DFT results

Compound; Space group; Case; Theory; Result
NaGaH3; P21/c; -; r2SCAN; "density 2.24 g/cm³; energy above competing phases 8 meV/atom; cohesive energy 2.36 eV/atom"
Nb1 O4 Rh1; Cmmm; -; r2SCAN; "density 6.40 g/cm³; energy above competing phases 33 meV/atom; cohesive energy 5.91 eV/atom"
Ge1 La2 Mg1 O6; R-3; -; r2SCAN; "density 6.66 g/cm³; energy above competing phases -22 meV/atom; cohesive energy 6.17 eV/atom"
S3 Sc1 Si1; R-3; NSP calculation; PBE; "density 2.27 g/cm³; cohesive energy 4.80 eV/atom"
VO(PO4); P4/nmm; -; r²SCAN+U; "density 3.26 g/cm³; energy above competing phases 18 meV/atom"
Cd1 Cr1 O7 S1; P2_1; -; r2SCAN; "density 3.26 g/cm³; cohesive energy 4.30 eV/atom"
Mn2(NH3)S2; P21/m; -; r2SCAN; "density 2.63 g/cm³; energy above competing phases 13 meV/atom; cohesive energy 3.74 eV/atom"
Ge2 La1 Ti2; I4/mmm; -; r²SCAN+rVV10; "density 6.10 g/cm³; energy above competing phases 54 meV/atom; cohesive energy 5.23 eV/atom; states at Fermi level 0.47 per eV per atom"
As2 Li1 Ni2; I4/mmm; -; r2SCAN; "density 6.01 g/cm³; energy above competing phases 69 meV/atom; cohesive energy 3.72 eV/atom; states at Fermi level 0.53 per eV per atom"
N8 P2 Th2 Ti1 Zn1; C2; -; r2SCAN; "density 7.33 g/cm³; cohesive energy 5.75 eV/atom"
Fe2 Li2 O1 Se3; Pc; -; r2SCAN; "density 4.07 g/cm³; energy above competing phases 27 meV/atom; cohesive energy 3.91 eV/atom"
La3Ti4O12; Amm2; -; r2SCAN; "density 5.64 g/cm³; energy above competing phases 22 meV/atom; cohesive energy 6.96 eV/atom; states at Fermi level 0.27 per eV per atom"